Relaxed structures from a DFT study of the gas-phase ligand exchange MoF5 + SiH2Cl2 → MoHF4 + SiHCl2F

They can include metastable forms and fragments. Learned potentials proposed many of the starting structures.

The products' complex (2 Cl, 5 F, 2 H, 1 Mo and 1 Si atoms, doublet), relaxed in ωB97X-D3(BJ):
11
pbc="F F F"
Mo -0.553 -0.412 -1.511
F -1.456 1.102 -1.133
F 0.855 0.825 0.298
F -1.304 -1.242 0.001
F 0.943 -1.396 -1.305
F 0.19 0.403 -3.027
Cl 1.286 -1.275 2.296
Si 0.816 0.638 1.899
H -1.542 -1.294 -2.497
H 1.806 1.561 2.458
Cl -1.041 1.09 2.521

The reactants' complex (2 Cl, 5 F, 2 H, 1 Mo and 1 Si atoms, doublet), relaxed in ωB97X-D3(BJ):
11
pbc="F F F"
Mo -1.169 -0.904 0.559
F -2.018 0.669 0.247
F 0.165 0.059 1.508
F -1.966 -1.445 2.104
F 0.037 -2.23 0.285
F -2.426 -1.81 -0.475
Cl 2.561 2.025 -2.171
Si 1.523 1.175 -0.645
H 0.792 2.213 0.088
H 2.41 0.286 0.111
Cl 0.092 -0.038 -1.61
